Simulation summary

compound, case, functional, remark, (+6/+5) charge transition level above the a-InGaZnO₄ VBM [eV], (+4/+3) charge transition level above the a-InGaZnO₄ VBM [eV], (+3/+2) charge transition level above the a-InGaZnO₄ VBM [eV]
an O vacancy with 2 N in place of 2 O beside it near the interface of amorphous SiO2 on amorphous InGaZnO4, 0.8 Å into the amorphous InGaZnO4 from interface 1, HISS, one site in one model; a metastable level in HSE06; involves a charge at which two N have bonded as N2 or its anion; includes a wider rearrangement of the stack; an unsure charge correction; the same calculation in HSE06 missed its lab check, 2.64, 3.47, 2.52